First-principles data

1. Ir₂ZnGa [Fm-3m, No. 225], point defect V_Ir⁰, 32-atom supercell, elemental reference states: DFT (LDA) (remark: doubtful: it includes the strain energy of another functional's geometry) formation energy 1.10 eV